When a suspended (111)-oriented film, 1.78 nm in thickness, of cubic OsSi (osmium monosilicide) in Pm-3m (21-atomic-layer slab with two Si-terminated surfaces) is calculated with RPBE on rescaled r2SCAN geometries (remark: not checked against measurements), the E − E_bulk per atom (0 K, μ of excess atoms set to that of diamond-cubic Si) is 0.111 eV per atom and the 0 K surface excess energy per nominal area with a diamond-cubic silicon reservoir for off-stoichiometric atoms is 1.23 J m-2.
When an isolated [10-10] wire in vacuum, 0.44 nm in diameter, of trigonal Ta₂N (ditantalum nitride) in P-3m1 (Ta₄N₂ per period, 6 atoms in total) is calculated with RPBE on rescaled r2SCAN geometries (remark: not checked against measurements), the formation energy per atom relative to the parent bulk crystal at 0 K is 2.083 eV per atom and the excess energy per unit nominal surface area at 0 K is 2.68 J m-2.